DFT results

| formula | symmetry | system | functional | remark | result |
|---|---|---|---|---|---|
| orthorhombic TiSi2 | Cmcm | carbon trapped by the silicon vacancy, lowest in energy of the symmetry-distinct Si sites, C coordination: 2 Si + 2 Ti | r2SCAN | not checked against measurements | interstitial C–vacancy binding energy without zero-point correction (positive = attractive) 1.14 eV; ZPE-corrected binding energy of interstitial carbon to the vacancy (positive for attraction) 1.19 eV |
| hexagonal NbSi2 | P6_222 | carbon trapped by the silicon vacancy, C at a site neighboring 3 Si | r2SCAN | not checked against measurements | interstitial C–vacancy binding energy without zero-point correction (positive = attractive) 1.86 eV; ZPE-corrected binding energy of interstitial carbon to the vacancy (positive for attraction) 1.84 eV |
| cubic HfN | Fm-3m | carbon trapped by the nitrogen vacancy, C at a site neighboring 6 Hf | PBEsol on rescaled r²SCAN geometries | not checked against measurements | interstitial C–vacancy binding energy without zero-point correction (positive = attractive) 6.32 eV; vacancy trap binding energy for the carbon interstitial (attraction positive, r2SCAN ZPVE included) 6.32 eV |
| Mo3Al | Pm-3n | C trapped at a vacancy of Mo, C next to 4 Mo and 2 Al | RPBE on rescaled r²SCAN geometries | not checked against measurements | interstitial C–vacancy binding energy without zero-point correction (positive = attractive) 1.57 eV; vacancy trap binding energy for the carbon interstitial (attraction positive, r2SCAN ZPVE included) 1.61 eV |
| Nb2N | P-31m | C trapped at a vacancy of N, the lowest of the inequivalent N sites, C next to 6 Nb | RPBE on rescaled r²SCAN geometries | not checked against measurements; the lowest interstitial has a host atom off its site, which may take a high barrier to reach; in the undisturbed crystal it would dissolve less, bind to vacancies more strongly and perhaps move faster | interstitial C–vacancy binding energy without zero-point correction (positive = attractive) 1.93 eV; vacancy trap binding energy for the carbon interstitial (attraction positive, r2SCAN ZPVE included) 1.93 eV |